Within RPBE//rev-vdW-DF2, surface decomposition of SiBr4* to SiBr3* + Br* on the Si termination of TiSi2(111) in the C54 phase (remark: not checked against measurements) is found to have a reaction energy (each species adsorbed separately) of -0.58 eV.
Ti(NH3)Br(ads) → TiBr(ads) + NH3(ads) on mixed-terminated (N/Ti) TiN(100) was studied in RPBE//rev-vdW-DF2 (remark: this method puts whole depositions too far uphill), where its reaction energy (each species adsorbed separately) equals 0.42 eV.
Within optB88-vdW//r2SCAN+rVV10, the reaction Hf(NMe2)4 → C8H23HfN4* + H* (by C-H scission; Hf(NMe2)4 = tetrakis(dimethylamido)hafnium) at a full inhibitor layer of butanethiol (bound by BuSH → C4H9S* + ½ H2; 5.7 per nm²), less one molecule per cell, on pristine Ru(0001) (slab cell with a surface area of 1.57 nm²) (remark: not checked against measurements; a product has no bond to the surface, and might desorb) is found to have a reaction energy (from the separated reactants to the adsorbed products) of 0.42 eV.
the dissociation of adsorbed SiI2N(CH3)2 into adsorbed N(CH3)2 and SiI2 on the Si-terminated NbSi2(10-12) surface was studied in r2SCAN+rVV10//rev-vdW-DF2 (remark: not checked against measurements; the surface itself rearranges), where its reaction energy (each species adsorbed separately) equals -0.40 eV.
Within rev-vdW-DF2, Ir(111): H2* → 2 H* (remark: not checked against measurements) is found to have a reaction energy (each species adsorbed separately) of -0.96 eV.
The reaction O-H* + O-Zr(NMe2)3* → (O)2Zr(NMe2)2* + HNMe2 (later ligand exchange; following O-H* + Zr(NMe2)4 → O-Zr(NMe2)3* + HNMe2; the grafted Zr is bonded to one O of the surface) on amorphous SiO2 with 4.1 OH per nm² (1.45 nm² cell) was studied in ωB97M-V//r2SCAN+rVV10 (remark: not checked against measurements; one patch of a glass that a learned potential made), where its reaction energy (to the separated products, at the best site found) equals -0.24 eV.
*CHCHCHO + *O → *CCHCHO + *OH on Cu(111) was studied in rev-vdW-DF2 (remark: not checked against measurements), where its reaction energy (each species adsorbed separately) equals -0.21 eV.
The reaction [C2H3O2]* + Mo(NtBu)2(NMe2)2 → NMe2* + [C2H3O2]Mo(NtBu)2(NMe2) (Mo(NtBu)2(NMe2)2 = bis(tert-butylimido)bis(dimethylamido)molybdenum) at a full inhibitor layer of acetic acid (bound by AcOH + NH2* → C2H3O2* + NH3; 4.3 per nm²) on a-Si3N4 surface bearing 4.3 NH2 groups and 4.3 NH groups per nm² (slab cell with a surface area of 1.16 nm²) was studied in r2SCAN+rVV10 (remark: not checked against measurements; its edge-sharing tetrahedra may be unusually reactive; one patch of a glass that a learned potential made; other bonds change too; the slab has a lower form), where its reaction energy (from the separated reactants to the adsorbed products) equals 0.40 eV and its reaction energy (from the separated reactants to the separated products) equals 1.24 eV.
Mo(CO)(NO)(a) → Mo(NO)(a) + CO(a) on the molybdenum (321) surface was studied in r2SCAN+rVV10//rev-vdW-DF2 (remark: this method puts whole depositions too far uphill; a ligand is bound by another atom than usual), where its reaction energy (each species adsorbed separately) equals 0.46 eV.
Within r2SCAN+rVV10//rev-vdW-DF2, the dissociation of adsorbed SiCl3F into adsorbed SiCl3 and F on the Co/Si-terminated CoSi(100) surface (remark: not checked against measurements; the slab's lower magnetic state isn't used) is found to have a reaction energy (each species adsorbed separately) of -0.71 eV.
Within r2SCAN+rVV10, the reaction CF3COOH → O2CCF3* + H* on a-HfO2 with a surface OH coverage of 6.7 per nm² (slab cell with a surface area of 1.19 nm²) (remark: not checked against measurements; one patch of a glass that a learned potential made; other bonds change too) is found to have a reaction energy (from the separated reactants to the adsorbed products) of -1.82 eV.
The etch step (*Si)2(*SiF)Si• + Cl2(g) → (*Si)2(*SiF)SiCl + Cl(g) (the dangling bond taking Cl from Cl2) on F-terminated Si(100)-(2×1), one F per dimer atom (A = 1.18 nm² per surface cell) was studied in rev-vdW-DF2//r2SCAN+rVV10 (remark: not checked against measurements; other bonds change too; the path was followed in a higher electronic state; without the halogen atom's spin-orbit coupling), where its reaction energy (from the separated reactants to the adsorbed products, before desorption) equals -3.19 eV.
Within rev-vdW-DF2, the reaction iPr-dad* → CH3CH(CH3)NCHCHNC(CH3)CH3* + H* on Ni/Si-terminated NiSi(111) (iPr-dad: 1,4-diisopropyl-1,4-diazabutadiene) (remark: not checked against measurements; the surface itself rearranges) is found to have a reaction energy (each species adsorbed separately) of 0.20 eV.
Within optB88-vdW//rev-vdW-DF2, SiCl4(ads) → SiCl3(ads) + Cl(ads) on tetragonal MoSi2(110) (Mo/Si termination) (remark: not checked against measurements) is found to have a reaction energy (each species adsorbed separately) of -0.45 eV.
Within optB88-vdW//rev-vdW-DF2, the splitting of adsorbed BHN(C(CH3)(NCH3))(CH3) into surface-bound BH and N,N'-dimethylacetamidinate fragments on the (111) face of rhodium (Me-amd: N,N'-dimethylacetamidinate) (remark: not checked against measurements) is found to have a reaction energy (each species adsorbed separately) of 0.28 eV.
Within r2SCAN+rVV10, the reaction Si-Si + H2O → Si-OH + H-Si of one molecule with one Si-Si bond in amorphous H12Si108 (a-Si:H, 10 at.% H) (at one 2.43 Å bond picked for a low transition state and for a low product, with the attacked Si bonded to 4 Si, and the leaving Si to 4 Si at angles of 62°, 91° and 119° to the bond) (remark: this method missed its lab check on reaction energies; a learned potential made the glass; some cells of the glass have a lower form) is found to have a reaction energy (from the free gas and the empty glass, negative if favourable) of -1.88 eV.